DFT results

Compound; Symmetry; Case; Theory; Surface energy per unit area [J m⁻²]
B3Al2As5; C2; (100) surface, 4.1 Å film; PET-MAD-S 1.6 (machine-learned potential); 1.2